DFT results

gas-phase ion-pair formation e⁻ + RhCp(PH3) → Rh(PH3)⁺ + Cp⁻ + e⁻; r²SCAN-D4//ωB97X-D3(BJ) (remark: not checked against measurements; a ground state's spin is unsure); thermochemical threshold at 0 K 8.23 eV
gas-phase dissociative ionization e⁻ + SiF2(NEtMe) → SiF2 + NEtMe⁺ (rearranged) + 2 e⁻; r²SCAN-D4//ωB97X-D3(BJ) (remark: not checked against measurements); thermochemical threshold at 0 K 7.51 eV
the gas-phase dissociative ionization e⁻ + ScCl → Sc + Cl⁺ + 2 e⁻; ωB97M-V//ωB97X-D3(BJ) (remark: not checked against measurements; a ground state's spin is unsure; spin-contaminated); thermochemical threshold at 0 K 17.51 eV
the gas-phase dissociative ionization e⁻ + GaOI → GaI + O⁺ + 2 e⁻; B2GP-PLYP-D3(BJ)//ωB97X-D3(BJ) (remark: not checked against measurements); thermochemical threshold at 0 K 16.96 eV
gas-phase ion-pair formation e⁻ + InCl2(SMe) → InCl2⁻ + SMe⁺ + e⁻; r²SCAN-D4//ωB97X-D3(BJ) (remark: not checked against measurements); thermochemical threshold at 0 K 8.53 eV
gas-phase dissociative ionization e⁻ + NMe2 → NMe + CH3⁺ + 2 e⁻, parent molecule: dimethylaminyl radical; CCSD(T)//ωB97X-D3(BJ) (remark: not checked against measurements); thermochemical threshold at 0 K 12.84 eV
the gas-phase ion-pair formation e⁻ + guan → (CH3)2NCNCH(CH3)2⁺ + NiPr⁻ + e⁻, parent molecule: the neutral radical of the N,N'-diisopropyl-2-dimethylamidoguanidinato ligand; r²SCAN-D4//ωB97X-D3(BJ) (remark: not checked against measurements); thermochemical threshold at 0 K 8.32 eV
gas-phase ion-pair formation e⁻ + AlMe2(NEt2) → AlMe2⁻ + NEt2⁺ (rearranged) + e⁻; B2GP-PLYP-D3(BJ)//ωB97X-D3(BJ) (remark: not checked against measurements); thermochemical threshold at 0 K 8.30 eV
electron-induced loss of a singly charged bromine cation from gas-phase NBr3 leaving neutral NBr2 and 2 free electrons; CCSD(T)//ωB97X-D3(BJ) (remark: not checked against measurements); thermochemical threshold at 0 K 12.85 eV
gas-phase dissociative ionization e⁻ + AlMe(OH)2 → Al(OH)2 + CH3⁺ + 2 e⁻; CCSD(T)//ωB97X-D3(BJ) (remark: not checked against measurements); thermochemical threshold at 0 K 13.40 eV
the gas-phase dissociative electron attachment e⁻ + Rh(acac) → Rh⁻ + acac, acac: acetylacetonato; ωB97M-V//ωB97X-D3(BJ) (remark: not checked against measurements; a ground state's spin is unsure; spin-contaminated; an atom's spin-orbit lowering may be too small); thermochemical threshold at 0 K 2.46 eV
gas-phase dissociative ionization e⁻ + InCpCl2 → InCl2⁺ + Cp + 2 e⁻; ωB97M-V//ωB97X-D3(BJ) (remark: not checked against measurements); thermochemical threshold at 0 K 10.28 eV